DFT results

Zn2CdHgS3Se (space group Amm2), +2.25% biaxial strain in the (100) plane, other dimensions held | PET-OMat-S (machine-learned potential) | lowest q = 0 optical phonon frequency ν_opt (minus sign if imaginary) 31.39 cm⁻¹